Formula & System & Theory & Remark & Result \\
\hline
amorphous In-Ga-Zn oxide (In:Ga:Zn = 4:2:3) & O atom (bonded to 1 In and 2 Ga; 2.71 Å from the defect) at an O vacancy with one H 2.7 Å away (charge -1; as H on metal; the missing O was bonded to 1 In, 1 Ga and 1 Zn; the metals nearest to the vacant site are Zn at 1.8 Å, In at 1.8 Å, In at 2.8 Å, In at 2.9 Å and Ga at 3.1 Å) & r²SCAN & such values missed their lab check; a learned potential made the glass; metals trap two of the electrons, and in HSE06 such forms are almost never as stable as charge +1 & ¹⁷O QCC (C_Q) -4.19 MHz; η (EFG) 0.77 \\
In-Ga-Zn oxide (amorphous, 10:1:1 metal atomic ratio) & O atom (bonded to 3 In at 2.08 to 2.22 Å), defect-free quenched configuration #6 & LAK on r²SCAN geometries & such values missed their lab check; a learned potential made the glass & ¹⁷O QCC (C_Q) 3.91 MHz \\
a-Ga-Zn-O (cation ratio Ga:Zn = 1:5) & O atom (bonded to 1 Ga and 3 Zn; 3.65 Å from the defect) at interstitial H (charge +1; as a hydroxyl; nearest metals Zn at 2.4 Å, Zn at 2.6 Å, Zn at 3.1 Å, Ga at 3.1 Å and Zn at 3.1 Å) & HSE06 on r²SCAN geometries & such values missed their lab check; a learned potential made the glass & ¹⁷O QCC (C_Q) 1.93 MHz \\
In-Ga-Zn oxide (amorphous, 2:3:1 metal atomic ratio) & O atom (bonded to 2 In and 2 Ga at 1.97 to 2.22 Å), defect-free quenched configuration #5 & r²SCAN with semicore states & such values missed their lab check; a learned potential made the glass & ¹⁷O QCC (C_Q) 2.59 MHz \\
a-In-Zn-O (cation ratio In:Zn = 1:3) & O atom (bonded to 2 In and 2 Zn; 2.58 Å from the defect) at an O vacancy holding one H (charge -1; as H on metal; the missing O was bonded to 2 In and 2 Zn; nearest metals Zn at 1.9 Å, In at 1.9 Å, Zn at 2.1 Å, In at 2.4 Å and Zn at 2.7 Å) & HSE06 on r²SCAN geometries & such values missed their lab check; a learned potential made the glass; it may ionize in a larger cell; metals trap two of the electrons, and in HSE06 such forms are almost never as stable as charge +1 & ¹⁷O QCC (C_Q) 3.75 MHz \\
a-In-Zn-O (cation ratio In:Zn = 1:2) & O atom (bonded to 1 In and 3 Zn; 3.41 Å from the defect) at interstitial H (charge -1; as H on metal; nearest metals Zn at 1.6 Å, Zn at 1.7 Å, In at 2.8 Å, Zn at 2.8 Å and Zn at 3.3 Å) & r²SCAN & such values missed their lab check; a learned potential made the glass; usually not the lowest form at this charge & ¹⁷O QCC (C_Q) 1.00 MHz; η (EFG) 0.78 \\
amorphous In-Ga-Zn oxide (In:Ga:Zn = 1:3:6) & O atom (bonded to 1 Ga and 3 Zn; 3.42 Å from the defect) at an O vacancy (charge +2; the missing O was bonded to 1 Ga and 2 Zn; nearest metals Zn at 2.3 Å, Zn at 2.4 Å, Ga at 2.5 Å, Zn at 2.9 Å and Ga at 3.0 Å) & r²SCAN & such values missed their lab check; a learned potential made the glass; the sign means little, as η is near 1 & ¹⁷O QCC (C_Q) -2.94 MHz; η (EFG) 0.91 \\
a-Ga-Zn-O (cation ratio Ga:Zn = 2:1) & O atom (bonded to 3 Ga at 1.86 to 1.88 Å) (the 2nd highest in coupling of 3 such), defect-free quenched configuration #8 & r²SCAN with semicore states & such values missed their lab check; a learned potential made the glass & ¹⁷O QCC (C_Q) 5.52 MHz \\
a-In-Zn-O (cation ratio In:Zn = 5:1) & O atom (bonded to 4 In; 2.99 Å from the defect) at an O vacancy (charge +2; the missing O was bonded to 3 In; nearest metals In at 2.2 Å, In at 2.4 Å, In at 2.7 Å, Zn at 2.9 Å and In at 3.4 Å) & HSE06 on r²SCAN geometries & such values missed their lab check; a learned potential made the glass & ¹⁷O QCC (C_Q) 1.78 MHz \\
In-Ga-Zn oxide (amorphous, 2:1:3 metal atomic ratio) & O atom (bonded to 1 Ga and 3 Zn; 3.25 Å from the defect) at an O vacancy holding one H (charge +1; as H on metal; the missing O was bonded to 3 In; nearest metals In at 2.1 Å, In at 2.2 Å, In at 2.6 Å, Ga at 2.7 Å and Ga at 3.2 Å) & HSE06 on r²SCAN geometries & such values missed their lab check; a learned potential made the glass; the sign means little, as η is near 1 & ¹⁷O QCC (C_Q) 1.40 MHz \\
amorphous In-Ga-Zn oxide (In:Ga:Zn = 2:1:2) & O atom (bonded to 2 In, 1 Ga and 1 Zn; 2.84 Å from the defect) at an O vacancy with one H 3.5 Å away (charge -1; as H on metal; the missing O was bonded to 2 In and 1 Zn; the metals nearest to the vacant site are In at 1.6 Å, Zn at 1.7 Å, Zn at 1.8 Å, In at 3.6 Å and Zn at 4.0 Å) & LAK on r²SCAN geometries & such values missed their lab check; a learned potential made the glass; metals trap two of the electrons, and in HSE06 such forms are almost never as stable as charge +1; the sign means little, as η is near 1 & ¹⁷O QCC (C_Q) 1.93 MHz \\
low-density a-InGaZnO4 model with ρ = 5.24 g·cm⁻³ & O atom (bonded to 2 In and 1 Ga; 3.10 Å from the defect) at an O vacancy with one H 2.4 Å away (charge -1; as H on metal; the missing O was bonded to 1 Ga and 2 Zn; the metals nearest to the vacant site are Zn at 1.5 Å, Ga at 1.6 Å, Zn at 1.6 Å, Zn at 3.5 Å and Ga at 3.6 Å) & HSE06 on r²SCAN geometries & such values missed their lab check; a learned potential made the glass; metals trap two of the electrons, and in HSE06 such forms are almost never as stable as charge +1 & ¹⁷O QCC (C_Q) 5.03 MHz \\
In-Ga-Zn oxide (amorphous, 1:4:1 metal atomic ratio) & O atom (bonded to 1 Ga and 2 Zn; 3.79 Å from the defect) at interstitial H (charge -1; as a hydroxyl; nearest metals Zn at 2.4 Å, Ga at 2.5 Å, In at 2.6 Å, Zn at 2.7 Å and Zn at 2.7 Å) & LAK on r²SCAN geometries & such values missed their lab check; a learned potential made the glass; it may ionize in a larger cell; metals trap two of the electrons, and in HSE06 such forms are almost never as stable as charge +1 & ¹⁷O QCC (C_Q) 4.51 MHz \\
In-Ga-Zn oxide (amorphous, 2:1:1 metal atomic ratio) & O atom (bonded to 1 In, 1 Ga and 1 Zn; 2.79 Å from the defect) at interstitial H (charge -1; as H on metal; nearest metals Ga at 1.6 Å, In at 2.6 Å, Ga at 2.7 Å, Zn at 2.7 Å and Ga at 2.8 Å) & LAK on r²SCAN geometries & such values missed their lab check; a learned potential made the glass; usually not the lowest form at this charge & ¹⁷O QCC (C_Q) 5.33 MHz \\
In-Ga-Zn oxide (amorphous, 3:1:2 metal atomic ratio) & O atom (bonded to 1 In and 2 Ga; 3.02 Å from the defect) at interstitial H (charge +1; as a hydroxyl; nearest metals Zn at 2.3 Å, Zn at 2.5 Å, Zn at 2.8 Å, Ga at 3.1 Å and Zn at 3.1 Å) & LAK on r²SCAN geometries & such values missed their lab check; a learned potential made the glass & ¹⁷O QCC (C_Q) 4.92 MHz \\
In-Ga-Zn oxide (amorphous, 5:1:6 metal atomic ratio) & O atom (bonded to 4 In; 2.92 Å from the defect) at an O vacancy (charge 0; the missing O was bonded to 3 In; nearest metals In at 1.5 Å, In at 2.2 Å, In at 2.6 Å, In at 3.5 Å and Zn at 3.5 Å) & HSE06 on r²SCAN geometries & such values missed their lab check; a learned potential made the glass; includes a lasting rearrangement of the glass & ¹⁷O QCC (C_Q) 3.19 MHz \\